Simulation summary

We ran SG4 on the (10-10) surface of Sc3Pt2Ag3 [P-62m] (6.3 Å film) (remark: doubtful) and found that its density of states within about 0.2 eV of the Fermi level is 0.768 states/eV per atom.
We ran TM on PtGe₂(111) surface [Fm3̄m] (10.4 Å film) (remark: doubtful: it includes the strain energy of another functional's geometry) and found that its surface energy is 0.80 J/m².